compound; system; method; remark; result
freestanding ZrO₂ membrane with (101) faces and 6 cation layers, derived from the tetragonal P42/nmc polymorph; hkl for a 3.6 × 3.6 × 5.2 Å cell, adsorbate-free, 2 Zr → Gd substitution + 1 O vacancy per 45 Å² cell, Gd in cation layer 1 from the surface; LDA on r2SCAN+rVV10 geometries; not checked against measurements; "solution energy (taking up bixbyite Gd2O3 and giving off monoclinic ZrO2) -0.762 eV per Gd; change on doping in the vacuum-level step (face near the dopants minus far face) -0.15 eV"
freestanding (001)-oriented monoclinic HfO₂ (P21/c) thin film with a thickness of 6 cation layers; 2×1 cell, bare, doped with 2 Gd for Hf and 1 O vacancy per 53 Å² cell, dopants in the middle layers; r2SCAN on r2SCAN+rVV10 geometries; "not checked against measurements; the doped film is only metastable"; "solution energy (taking up bixbyite Gd2O3 and giving off monoclinic HfO2) 0.833 eV per Gd; magnitude of the change on doping in the vacuum-level step 0.52 eV"
free-standing Hf₀.₅Zr₀.₅O₂ slab (parent phase: polar orthorhombic Pca21, orientation: (100), cation layers: 6); polar axis c, Hf and Zr in alternate planes, 1×2 cell, bare, doped with 2 Gd for Hf and 1 O vacancy per 51 Å² cell, dopants in the middle layers; one-shot HSE06 on r2SCAN+rVV10 orbitals and geometries; "not checked against measurements; the doped film is only metastable"; solution energy (taking up bixbyite Gd2O3 and giving off monoclinic HfO2) 0.608 eV per Gd